Calculated properties

Crystal; Symmetry; Case; Functional; Result
double perovskite Ca₃O₆W; -; uniaxial ε_[100] = +2.4%, ε_⊥ = 0; CHGNet 0.3.0 (machine-learned potential); "ΔE vs. the undeformed cell 3.796 meV atom⁻¹; uniaxial stress (tension positive) 3.786 GPa"
ordered In₀.₇₅Al₀.₂₅As₀.₅Sb₀.₅; P4̄m2; uniaxial ε_[100] = +3.6%, ε_⊥ = 0; r²SCAN; "ΔE vs. the undeformed cell 11.00 meV atom⁻¹; uniaxial stress (tension positive) 3.086 GPa"
Ruddlesden-Popper Ba₂O₄Zr; I4/mmm; ε_[001] = +2%, uniaxial; LDA; "ΔE vs. the undeformed cell 3.428 meV atom⁻¹; uniaxial stress (tension positive) 3.421 GPa"
tetragonal tungsten bronze K₂LaNb₅O₁₅; P4/mbm; under biaxial strain of -1.2% in the (001) plane; CHGNet 0.3.0+D3(BJ) (machine-learned potential); "ΔE vs. the undeformed cell 3.882 meV atom⁻¹; ⟨σ_∥⟩ (tension positive) -3.830 GPa"
TaMoRh₈ intermetallic; Cmmm; under biaxial strain of +1% in the (001) plane; PET-OMat-S (machine-learned potential); "ΔE vs. the undeformed cell 3.056 meV atom⁻¹; ⟨σ_∥⟩ (tension positive) 3.278 GPa"
tantalum phosphide (TaP); I4₁md; ε_[001] = -2%, uniaxial; PBEsol; "ΔE vs. the undeformed cell 4.722 meV atom⁻¹; uniaxial stress (tension positive) -4.558 GPa"
Ti₃MoAl₂ intermetallic; P3̄m1; uniaxial ε_[0001] = +1.5%, ε_⊥ = 0; PBEsol; "ΔE vs. the undeformed cell 2.945 meV atom⁻¹; uniaxial stress (tension positive) 3.959 GPa"
AgAl₂LiSe₈Sn₂; Imm2; ε_[001] = +0.5%, uniaxial; r²SCAN+rVV10; "ΔE vs. the undeformed cell 0.068 meV atom⁻¹; uniaxial stress (tension positive) 0.194 GPa"
Ni₂AgSn₆ intermetallic; C2/m; under biaxial strain of -0.75% in the (001) plane; PET-MAD-S 1.6 (machine-learned potential); "ΔE vs. the undeformed cell 0.547 meV atom⁻¹; ⟨σ_∥⟩ (tension positive) -0.531 GPa"
Co₂Pt₅Ni₃ intermetallic; C2/m; under biaxial strain of +0.8% in the (001) plane; PET-OMat-S (machine-learned potential); "ΔE vs. the undeformed cell 1.627 meV atom⁻¹; ⟨σ_∥⟩ (tension positive) 2.431 GPa"
pyrochlore Lu₂O₇Pt₂; -; under biaxial strain of -1.2% in the (111) plane; PET-OMAD-S (machine-learned potential); "ΔE vs. the undeformed cell 3.643 meV atom⁻¹; ⟨σ_∥⟩ (tension positive) -4.452 GPa"
antiperovskite Ba3SnO; Pm-3m; -3% biaxial strain in the (001) plane; r²SCANh+SOC; "ΔE vs. the undeformed cell 18.42 meV atom⁻¹; ⟨σ_∥⟩ (tension positive) -3.088 GPa"